DFT results

CoRhGa2 (No. 225)
functional: PBEsol
remark: the magnetic order is undecided
net spin moment: 0.00 Bohr magnetons per atom

Zr4AgSe2 (I4/mmm)
functional: r2SCAN
remark: the magnetic order is undecided
net spin moment: 0.05 Bohr magnetons per atom